Simulation summary

crystal, symmetry, case, method, remark, result
ScInZnSe3, P21/m, -, PBEsol, -, formation enthalpy -0.95 eV per atom
Ca7CuPt2O12, C2, -, PBEsol, -, calculated largest gap near EF 1.538 eV; calculated HOMO-LUMO energy gap ΔEHL 0.593 eV
AgAl6, R-3m, "Li at the Ag position, substituted fraction x = 1/4", r2SCAN, -, N(E) within ~0.4 eV of EF 0.319 states/eV per atom
Nb2Mn3Ge, P63/mmc, "Ti at the Nb position, substituted fraction x = 1/12", r2SCAN, doubtful, energy of substitution -0.29 eV